Q: What does r2SCAN give for a (100)-oriented surface of tetragonal ZnO (I4/m, No. 87) (t<sub>film</sub> = 8.2 Å)?
A: The surface energy σ is 0.75 J m-2.

Q: What does r2SCAN give for a (10-10)-oriented surface of trigonal HfNiAuAl (P-3m1, No. 164) (t<sub>film</sub> = 7.3 Å)?
A: The surface energy σ is 2.21 J m-2.

Q: What does HISS give for the (10-10) surface of CdSnS2 (P63mc) (14.1 Å film) (remark: doubtful: it includes the strain energy of another functional's geometry)?
A: The surface energy σ is 0.10 J m-2.

Task: estimate the optPBE-vdW result for the (001) surface of LaFeAl4 (Pmma) (6.9 Å film) (remark: doubtful: it includes the strain energy of another functional's geometry).
Answer: surface energy σ 1.21 J m-2

Task: estimate the PBEsol result for a (110)-oriented surface of cubic RuPtP (F-43m, No. 216) (t<sub>film</sub> = 3.9 Å).
Answer: surface energy σ 2.06 J m-2

Task: estimate the r2SCAN result for the (110) surface of ScPd5Zn4 (P4/mmm) (4.5 Å film).
Answer: surface energy σ 1.21 J m-2

Q: What does PET-OMat-S (machine-learned potential) give for the (0001) surface of Cu2Sn3 (P63/mmc) (6.3 Å film)?
A: The surface energy σ is 0.61 J m-2.

Task: estimate the PBEsol result for a (110)-oriented surface of monoclinic Cs<sub>2</sub>TaF<sub>2</sub>Br<sub>4</sub> (C2/m, No. 12) (t<sub>film</sub> = 18.3 Å).
Answer: surface energy σ 0.06 J m-2

Q: What does LDA give for the (110) surface of RuPtNi2 (P4/mmm) (9.3 Å film) (remark: doubtful: it includes the strain energy of another functional's geometry)?
A: The surface energy σ is 2.84 J m-2.

Q: What does HSE03 give for a (100)-oriented surface of tetragonal VO<sub>2</sub> (I4/m, No. 87) (t<sub>film</sub> = 15.0 Å) (remark: doubtful: it includes the strain energy of another functional's geometry)?
A: The surface energy σ is 0.46 J m-2.

Q: What does r2SCAN give for a (001)-oriented surface of tetragonal HfFe<sub>4</sub>Ge<sub>6</sub> (I-42m, No. 121) (t<sub>film</sub> = 4.3 Å)?
A: The surface energy σ is 1.12 J m-2.

Task: estimate the r2SCAN+D3(BJ) result for the (110) surface of Zr4NbPd3 (P4/mmm) (12.0 Å film).
Answer: surface energy σ 2.03 J m-2

Q: What does PET-MAD-S 1.6 (machine-learned potential) give for the (110) surface of Sr3YZn4 (P4/mmm) (7.9 Å film)?
A: The surface energy σ is 0.68 J m-2.

Task: estimate the rev-vdW-DF2 result for a (100)-oriented surface of tetragonal LaPdGe<sub>2</sub>Si (I4mm, No. 107) (t<sub>film</sub> = 6.7 Å) (remark: doubtful: it includes the strain energy of another functional's geometry).
Answer: surface energy σ 1.08 J m-2

Task: estimate the PBEsol result for a (010)-oriented surface of orthorhombic LaPTe (Pnma, No. 62) (t<sub>film</sub> = 6.0 Å).
Answer: surface energy σ 0.98 J m-2

Q: What does PET-OMat-S (machine-learned potential) give for a (110)-oriented surface of tetragonal NbW<sub>2</sub>Mo<sub>4</sub> (I4mm, No. 107) (t<sub>film</sub> = 11.1 Å)?
A: The surface energy σ is 2.85 J m-2.